triclinic Si3Ge9N16 (space group P1, no. 1) by DFT-PBE (remark: doubtful: it includes the strain energy of another functional's geometry) => mixing enthalpy with respect to P31c Ge3N4 and P31c Si3N4 1.426 meV/atom